Computed values

LiSiGeAs3 (No. 9) by DFT-HSE06 => LiGe2As3–LiSi2As3 mixing energy (Imm2 endmembers as reference) -1.569 meV atom⁻¹